Q: What does rev-vdW-DF2 give for CHOH on Si-terminated Mo₃Si(110)?
A: The minimum bond length from adsorbed-species carbon to surface silicon is 1.90 Å, the minimum bond length from adsorbed-species carbon to surface molybdenum is 2.18 Å, the minimum bond length from adsorbed-species oxygen to surface molybdenum is 2.25 Å, the internal C-H bond length of the adsorbate is 1.10 Å, the internal C-O bond length of the adsorbate is 1.50 Å and the internal O-H bond length of the adsorbate is 0.98 Å.

Task: estimate the ωB97M-V/C-PCM//B3LYP-D4 result for the reaction of HF with Si(CH₃)(NH₂)₂–NHSiH₃ (model compound for SiCN) that cleaves the Si–N linkage in aqueous solution (3 additional explicit water molecules, 1 M etchant, associative mechanism) (remark: this method missed its lab check).
Answer: ΔG(separated reactants → reactant complex) at 25 °C 10.6 kJ/mol, Gibbs free energy of the first transition state (Si-O bond formation) relative to the separated reactants at 25 °C 39.0 kJ/mol, Gibbs free energy of the first intermediate (adduct) relative to the separated reactants at 25 °C 6.0 kJ/mol, free energy of the second transition state (2 hydrogen transfers) with respect to the isolated reactants at 25 °C 18.2 kJ/mol, ΔG(IM2) relative to isolated reactants (adduct, T = 25 °C) 0.6 kJ/mol and Gibbs free energy of TS3 (2 H transfers) relative to the separated reactants at 25 °C 10.7 kJ/mol

Task: estimate the ωB97M-V/SMD//B3LYP-D4 with no outer waters result for the aqueous species NbOF₃(OH)(H₂O)⁻ (dist. oct., spin mult. 1).
Answer: ε_HOMO -11.022 eV, orbital energy of the possibly diffuse LUMO 0.790 eV, continuum solvation free energy ΔG_solv -298.1 kJ/mol and dipole moment about the center of mass 9.08 D

Q: What does detailed balance with unit sticking on RPBE//rev-vdW-DF2 give for NO on Si-terminated TaSi₂(101̄2) (remark: the same calculation in rev-vdW-DF2 missed its lab check on binding energies; the surface itself rearranges)?
A: The log10(k_des/s⁻¹) at 200 °C is -4.2, the log10(k_des/s⁻¹) at 300 °C is -0.5 and the log10(k_des/s⁻¹) at 400 °C is 2.1.

Q: What does B3LYP-D4/C-PCM give for the first transition state for NH₃-assisted hydrolysis of the Si–O bond in Si(OH)₃-OSi(OH)₃ (SiO₂ cluster model) in aqueous solution (3 further explicit waters, etchant at 1 mol/L, associative path; at this point: Si-O forms and H transfer)?
A: The interatomic distance r(Si-O) for the bond to the departing group is 1.643 Å, the imaginary frequency magnitude is 398 cm^-1, the forming Si–O bond distance is 2.072 Å and the angle between the forming bond and the leaving-group bond is 83 degrees.

Task: estimate the DFT (r2SCAN) result for heavily boron-doped 3C-SiC (F-43m) with 0.926% carbon-site substitution (4.5×10²⁰ cm⁻³) (periodic dopants in the neutral charge state, lattice vectors of the r2SCAN-relaxed undoped host, spin-orbit effects omitted) (remark: not checked against measurements; its carriers are neither clearly free nor bound).
Answer: CBM shift upon doping, with host-core alignment 0.022 eV, unfolded spectral weight of the conduction band minimum 100 %, B contribution to the conduction band minimum 0.3 % and minority-spin CBM minus majority-spin CBM 0.002 eV

Task: estimate the DD-PBE0 on HSE06 geometries result for the V(Si) defect in zinc-blende Si₀.₅Ge₀.₅ (an ordered alloy, charge +1, spin 1/2, about C3v symmetry, nucleus: Si with 4 Ge at 2.40 to 2.41 Å, 9.82 Å from the atom with the most spin, mean of 3 alike) (remark: sensitive to the k-mesh).
Answer: local spin population from Voronoi analysis 0.006 electrons

Task: estimate the ωB97M-V/C-PCM//B3LYP-D4 result for the aqueous-phase oxidation of Ge(SiH₃)(OH)₂-SiH₃ (a cluster representing SiGe) at the Ge-Si bond by the HO₂⁻ ion (multistep oxidation in 1 M etchant with 3 extra explicit solvent waters) (remark: this method missed its lab check).
Answer: ΔG(separated reactants → reactant complex) at 25 °C 12.3 kJ/mol, Gibbs free energy of the first intermediate (adduct) relative to the separated reactants at 25 °C -0.1 kJ/mol, Gibbs energy of the second transition state relative to the separated reactants (Si-O forms and Ge-O breaks, 25 °C) 16.4 kJ/mol, Gibbs energy of the second intermediate relative to the separated reactants (with the bond whole, 25 °C) -5.7 kJ/mol, TS3 free energy vs. free reactants (Ge-Si bond rupture, 25 °C) -0.1 kJ/mol and Gibbs energy of the third intermediate relative to the separated reactants (with the bond broken and nothing in its place, 25 °C) -32.8 kJ/mol